Calculated properties

PBEsol on r²SCAN+rVV10 geometries predicts that the 4-cation-layer free-standing (110) slab of α-PbO2-structured TiO2 (Pbcn) (indexing cell 4.5 Å × 5.5 Å × 4.9 Å, H2O uptake of 3 per 35 Å² per side) (remark: the same calculation in r2SCAN+rVV10 missed its lab check) has a surface energy σ (mean of both faces, relative to the crystal and free H2O at 0 K) of -0.5 J m-2 and an adsorption energy per H2O relative to the bare film (negative if favorable) of -1.071 eV.